DFT results

| compound | case | method | remark | result |
|---|---|---|---|---|
| chlorinated α-Al2O3(0001), with 5.1 terminal Cl and 5.1 bridging OH per nm² | etch step *AlCl + *OH + HCl(g) → *AlCl-Cl + H2O(g) (HCl turning OH into H2O), in-plane supercell area: 1.37 nm2 | RPBE//r2SCAN+rVV10 | not checked against measurements; the product is barely a minimum | final-state energy before desorption, relative to the separated reactants 1.76 eV |
| H-H bond scission in adsorbed H<sub>2</sub> to give 2 H* on Rh(111) precovered by 7.9 H nm⁻² | periodic surface cell of 1.01 square nanometres | RPBE//rev-vdW-DF2 | not checked against measurements | reaction energy at infinite separation of the adsorbed species -0.51 eV |
| reaction Ni(CH3C(O)CC(CH3)O)(acac)* → Ni(acac)* + CH3C(O)CC(CH3)O* on Al/Ni-terminated NiAl(110) | acac: acetylacetonate | r2SCAN+rVV10//rev-vdW-DF2 | this method puts whole depositions too far uphill | reaction energy at infinite separation of the adsorbed species 0.07 eV |
| mono-F-terminated Si(100)-(2×1) (one F bonded to each dimer atom) | etch step (*Ge)SiF3 + F(g) → *Ge• + SiF4(g) (F• breaking the last Si-Ge back bond, from the Si side; once the site has reacted with 2 F2; Ge in place of two of the site's Si neighbours), in-plane supercell area: 1.18 nm2 | rev-vdW-DF2//r2SCAN+rVV10 | not checked against measurements; other bonds change too | ΔE<sub>r</sub> from isolated reactants to desorbed products -4.61 eV; final-state energy before desorption, relative to the separated reactants -4.98 eV; desorption energy (E<sub>des</sub>) of the gas-phase product 0.36 eV |
| splitting of Ti(CH<sub>3</sub>)Cl<sub>3</sub>* into TiCl<sub>3</sub>* and CH<sub>3</sub>* on the C54-TiSi<sub>2</sub>(111) surface with silicon as the outermost layer | - | rev-vdW-DF2 | this method puts whole depositions too far uphill | reaction energy at infinite separation of the adsorbed species -0.31 eV |
| decomposition of adsorbed PH to adsorbed atomic H and P on silicon-terminated PtSi(011) (b < a < c axis convention) | - | RPBE//rev-vdW-DF2 | not checked against measurements | reaction energy at infinite separation of the adsorbed species -0.23 eV |
| clean Ru(0001) surface | reaction HfI4 → HfI3* + I* at a full inhibitor layer of butylphosphonic acid (bound by BuPO3H2 → PC4H10O3* + ½ H2; 5.7 per nm²), less one molecule per cell,, 1.57 nm² periodic slab model | r2SCAN+rVV10 | not checked against measurements; includes a rearrangement of the surface; the inhibitors move aside, over an unknown barrier; the reference layer relaxed to a lower form | reaction energy with the products still adsorbed, referenced to the separated reactants -3.13 eV |
| clean AlN(10-10) | reaction Ge (adatom) + Al (top layer) → Ge (top layer) + Al (adatom) (an adatom's exchange into the top layer), 1.23 nm² cell | HSE06-D3(BJ)//r2SCAN+rVV10 | not checked against measurements | ΔE<sub>rxn</sub> 1.22 eV |
| amorphous TiO2 with 4.1 OH per nm² | reaction O-H* + MoO2Cl2 → O-MoO2Cl* + HCl at a full inhibitor layer of acetylacetone (enol) (bound by Hacac + OH* → C5H7O2* + H2O; 2.0 per nm²), less one molecule per cell,, 1.46 nm² cell | r2SCAN+rVV10 | not checked against measurements; one patch of a glass that a learned potential made | overall energy change of reaction from isolated reactants to isolated products -0.34 eV |
| dissociation of adsorbed MoONCl<sub>3</sub> into adsorbed MoONCl<sub>2</sub> and Cl on Mo/N-terminated β-Mo<sub>2</sub>N(001) | - | r2SCAN+rVV10//rev-vdW-DF2 | this method puts whole depositions too far uphill | reaction energy at infinite separation of the adsorbed species -1.61 eV |
| amorphous MoO<sub>3</sub> surface bearing 4.1 OH groups per square nanometer, a model of the native oxide on Mo metal | reaction Ru(EtCp)(NC4H4) → RuC11H13N(H)* (in which the surface's O-H bond parts, with what it took from the surface in brackets; Ru(EtCp)(NC4H4) = (ethylcyclopentadienyl)(pyrrolyl)ruthenium), 1.46 nm² periodic slab model | rev-vdW-DF2//r2SCAN+rVV10 | not checked against measurements; one patch of a glass that a learned potential made | reaction energy with the products still adsorbed, referenced to the separated reactants -1.69 eV |
| amorphous SiO2 with 4.1 OH per nm² | etch step (*O)2SiF2 + NH3(g) → (*O)SiF2(NH2) + *OH (NH3 breaking the Si-O back bond; once the site has reacted with 1 HF), at the Si that starts bonded to F at 1.57, F at 1.58, O at 1.59 and O at 1.61 Å, whose 1.59 Å bond breaks, 1.45 nm² cell | HSE06-D3(BJ)//r2SCAN+rVV10 with a CCSD(T) cluster correction | not checked against measurements; one patch of a glass that a learned potential made; one site of one small amorphous model; other bonds change too; the surface is metastable, as it has a lower form | ΔE (separated reactants → product) 0.11 eV |
| CH<sub>3</sub>NH* → CH<sub>2</sub>NH* + H* step on the Si-terminated IrSi(011) slab (axes b < a < c) | - | RPBE//rev-vdW-DF2 | not checked against measurements | reaction energy at infinite separation of the adsorbed species 0.72 eV |
| MoOI<sub>4</sub>(ads) → MoOI<sub>3</sub>(ads) + I(ads) on Si-terminated Mo<sub>3</sub>Si(110) | - | r2SCAN+rVV10//rev-vdW-DF2 | this method puts whole depositions too far uphill | reaction energy at infinite separation of the adsorbed species -1.06 eV |
| a-HfO<sub>2</sub> with a surface OH coverage of 6.7 per nm² | reaction O-H* + Hf(NMe2)4 → O-Hf(NMe2)3* + HNMe2 (Hf(NMe2)4 = tetrakis(dimethylamido)hafnium) at a full inhibitor layer of benzenethiol (bound by PhSH + OH* → C6H5S* + H2O; 4.2 per nm²), less one molecule per cell,, 1.19 nm² periodic slab model | ωB97M-V//r2SCAN+rVV10 | not checked against measurements; a surface atom is drawn up, over an unknown barrier; one patch of a glass that a learned potential made; the separated products may be too high | overall energy change of reaction from isolated reactants to isolated products 0.11 eV |
| bare TiN(100) | reaction [C2H6N]* + Mo(C6H6)2 → [C2H6N]Mo(C6H6)* + C6H6 at a full inhibitor layer of bis(dimethylamino)dimethylsilane (bound by SiMe2(NMe2)2 → SiC4H12N* + C2H6N*; 1.1 per nm²), less one molecule per cell,, 1.78 nm² cell | optB88-vdW//r2SCAN+rVV10 | not checked against measurements; a structure isn't fully relaxed; its electronic state is in doubt | reaction energy with the products still adsorbed, referenced to the separated reactants -1.33 eV; overall energy change of reaction from isolated reactants to isolated products -0.72 eV |